Simulation summary

[DFT (PBEsol)] Zn2GeSiP4 (I-42m): bulk modulus = 88 GPa
[HSE06 hybrid DFT] L12 PdNi3: bulk modulus = 131 GPa
[DFT (PBEsol)] RuW2N (P-6m2): bulk modulus = 359 GPa
[MACE-MPA-0 (machine-learned potential)] In2LiNaO4 (I-4): bulk modulus = 61 GPa
[PET-OMat-S+D3(BJ) (machine-learned potential)] In2RbCsBr6 (Cm): bulk modulus = 8 GPa
[GFN1-xTB (tight binding)] Ga2Al2As3Sb (Fmm2): bulk modulus = 62 GPa
[PET-OMat-S (machine-learned potential)] Al6Ga2Ni (P-62m): bulk modulus = 76 GPa
[PET-OMat-S (machine-learned potential)] ZnAlSbS (R3m): bulk modulus = 50 GPa
[PET-OMat-S (machine-learned potential)] K2Li2HfSe4 (C2/m): bulk modulus = 31 GPa
[DFT (PBEsol)] Bi3In3Cd3SeS2 (Cm): bulk modulus = 41 GPa
[r2SCAN+D3(BJ)] Al2SnSi3O11 (P1): bulk modulus = 58 GPa
[rVV10] MoWSSe3 (Pmn21): bulk modulus = 52 GPa
[DFT (PBEsol)] HgBeGeSe4 (I-4): bulk modulus = 43 GPa
[DFT (PBEsol)] Ca2ReNi2 (C2/m): bulk modulus = 89 GPa
[DFT (PBEsol)] FeMn3Ti2 (R-3m): bulk modulus = 218 GPa
[MACE-MPA-0 (machine-learned potential)] Ca2LiSbO (P4/mmm): bulk modulus = 57 GPa
[rVV10] La4Te3SeS2 (Pm): bulk modulus = 28 GPa
[DFT (PBEsol)] Al2Rh3Y (P6/mmm): bulk modulus = 159 GPa
[PET-MAD-S 1.6 (machine-learned potential)] ZnRhMg (P-62m): bulk modulus = 105 GPa
[DFT (PBEsol)] GaTiLaGe2 (I-4m2): bulk modulus = 91 GPa
[MACE-MPA-0 (machine-learned potential)] Pb4Rb3CsI12 (Pm): bulk modulus = 10 GPa
[DFT (PBEsol)] IrHf3Zr2 (R-3m): bulk modulus = 134 GPa
[SevenNet-0 (machine-learned potential)] Cs2Ti2O5 (C2/m): bulk modulus = 48 GPa
[DFT (PBEsol)] NbMo4Pt2Al (P-4m2): bulk modulus = 252 GPa
[DFT (PBEsol)] Mo2RuNi (I4/mmm): bulk modulus = 286 GPa
[MACE-MPA-0 (machine-learned potential)] Ni2SrSi2N (I4/mmm): bulk modulus = 89 GPa
[SOGGA] Cu5La (F-43m): bulk modulus = 117 GPa
[DFT (PBEsol)] La4As3Sb (Cmmm): bulk modulus = 67 GPa
[vdW-DF2] H2Ba2SOI2 (Cm): bulk modulus = 23 GPa
[PET-OMAD-S (machine-learned potential)] Ga4B3P7 (R3m): bulk modulus = 104 GPa
[rVV10] In4Se3S (R3m): bulk modulus = 29 GPa
[r2SCAN meta-GGA] NiInSb (F-43m): bulk modulus = 95 GPa